Calculated properties

Within DFT (PBEsol), beta-silicon nitride (ε = +2% along [0001], all other strain components zero) is found to have a total (electronic + ionic) dielectric constant of 8. Experimentally, unstrained Si3N4 (P63/m) has a static permittivity of 7.9 (ceramic, hot-pressed, at 10 GHz). Within DFT (PBEsol), rhombohedral Li5NCl2 (space group No. 166) (ε_[1-100] = +1.5%, uniaxial) is found to have a total (electronic + ionic) dielectric constant of 10. tetragonal stannous fluoride ((001) in-plane biaxial strain of +2%, no out-of-plane cell relaxation) was studied in DFT (PBEsol), where its total (electronic + ionic) dielectric constant equals 17. Within DFT (PBE), cristobalite-type aluminum phosphate (space group No. 82) is found to have a total (electronic + ionic) dielectric constant of 4. Measurements on AlPO4 (phase not stated) find a static permittivity of 3 (microwave dielectric ceramic). Within DFT (PBE), In2AlN3 (space group P-3m1) (at 2 GPa) (remark: doubtful) is found to have a total (electronic + ionic) dielectric constant of 36. Within DFT (PBEsol), orthorhombic ordered Ga0.5Al0.5P (space group No. 26) (ε_[001] = -1.2%, uniaxial) is found to have a total (electronic + ionic) dielectric constant of 11. Zr3N4 (space group I-43d) was studied in DFT (PBE), where its total (electronic + ionic) dielectric constant equals 16. As measured, Zr3N4 (amorphous) has a static permittivity of 36 (film, grown by atomic layer deposition). rhombohedral ordered LiBr0.5I0.5 (space group No. 160) was studied in DFT (PBEsol), where its total (electronic + ionic) dielectric constant equals 5. Within DFT (PBE), trigonal ordered ZnS0.5Se0.5 (space group No. 156) ((0001) in-plane biaxial strain of +1%, no out-of-plane cell relaxation) is found to have a total (electronic + ionic) dielectric constant of 10. tetragonal Pb2F2ClBr (space group No. 99) (ε_[100] = -3%, uniaxial) was studied in DFT (PBE), where its total (electronic + ionic) dielectric constant equals 64. Within DFT (PBEsol), cubic CsKSe (space group No. 216) is found to have a total (electronic + ionic) dielectric constant of 7. Within DFT (PBEsol), monoclinic ordered In0.25Ga0.25Al0.5N (space group No. 6) (ε_[100] = +1.5%, uniaxial) is found to have a total (electronic + ionic) dielectric constant of 10.